First-principles data

According to r²SCAN ΔSCF on r²SCAN+rVV10 geometries, a Mo atom (bonded to 2 O and 2 Cl, and to 2 Pt of the surface) of intact adsorbed MoO2Cl2 on bare Pt(111) surface (coverage 0.94 per nm²) (remark: not checked against measurements; partly dissociated, with a bond stretched by over 18%; less sure for a transition metal in a compound) has a Mo 3d5/2 CLS (reference: Mo bonded to 2 O and 2 Cl in MoO2Cl2 gas, adsorbate-free surface WF added) of -4.00 eV, a ΔE_B(Mo 3d5/2), initial-state part (vs. Mo bound to 2 O and 2 Cl in gas-phase MoO2Cl2, adsorbate-free surface WF added) of -0.35 eV and a final-state (screening) part of the Mo 3d5/2 shift (relative to Mo bonded to 2 O and 2 Cl in gaseous MoO2Cl2, after adding the adsorbate-free surface's work function) of -3.65 eV. At the PBEsol ΔSCF on r²SCAN+rVV10 geometries level, a Mo atom (bonded to 6 F, and to As of the surface) of intact adsorbed MoF6 on clean GaAs(110) (coverage 0.74 per nm²) (remark: not checked against measurements; less sure, as electrons probably drifted into a level that the hole pulls down; functionals disagree widely; less sure for a transition metal in a compound) shows a ΔBE(Mo 3d5/2) vs. gas-phase MoF6 (reference Mo bonded to 6 F) of -5.79 eV. At the r²SCAN ΔSCF on r²SCAN+rVV10 geometries level, a Mo atom (in ClMoO2; bonded to 2 O and Cl, and to 3 Au of the surface) of the adsorbed product of the step MoO2Cl2 → MoO2Cl* + Cl* on bare Au(111) surface (coverage 0.86 per nm²) (remark: not checked against measurements; the real surface's full reconstruction is left out; the product may have lower forms; less sure for a transition metal in a compound) shows a Mo 3d5/2 CLS (reference: Mo bonded to 2 O and 2 Cl in MoO2Cl2 gas, adsorbate-free surface WF added) of -4.48 eV, a ΔE_B(Mo 3d5/2), initial-state part (vs. Mo bound to 2 O and 2 Cl in gas-phase MoO2Cl2, adsorbate-free surface WF added) of -0.85 eV and a final-state (screening) part of the Mo 3d5/2 shift (relative to Mo bonded to 2 O and 2 Cl in gaseous MoO2Cl2, after adding the adsorbate-free surface's work function) of -3.63 eV. According to PBEsol ΔSCF on r²SCAN+rVV10 geometries, a Mo atom (in C12H30MoN4; bonded to 4 N, and to W of the surface) of reacted Mo(NtBu)2(NMe2)2 (split into C10H24MoN3 (on W) and C2H6N (on W)) on bare W(110) surface (coverage 0.67 per nm²) (remark: not checked against measurements; other products may be lower; less sure for a transition metal in a compound) has a core-level Mo 3d5/2 binding-energy shift (relative to Mo bonded to 4 N in gaseous Mo(NtBu)2(NMe2)2, after adding the adsorbate-free surface's work function) of -1.58 eV.